First-principles data

We ran r²SCAN+rVV10 with HSE06 band edges on the cuprous chromite (1-102)/barium zinc oxysulfide (010) heterojunction and found that its valence band step from the substrate to the film is 0.614 eV and its conduction band step from the substrate to the film is 0.497 eV.
When the barium oxide (100)/calcium titanate (010) heterojunction is calculated with r²SCAN+rVV10 with HSE06 band edges, the valence band step from the substrate to the film is 0.544 eV and the conduction band step from the substrate to the film is -0.156 eV.